formula	symmetry	functional	result
MnIrGa	I-4m2	r²SCAN	density 10.35 g/cm³; energy above competing phases 116 meV/atom; cohesive energy 4.75 eV/atom; states at Fermi level 0.28 per eV per atom
Cu2TiO4	P-1	r2SCAN+U+rVV10	density 5.41 g/cm³; energy above competing phases 35 meV/atom